DFT results

Task: estimate the GAM result for Ba2Ag4Sn3P (P-4m2) ([110], [001] shear strain component = +1.5%).
Answer: density of states N(E) averaged over approximately EF ± 0.2 eV 0.466 states/eV per atom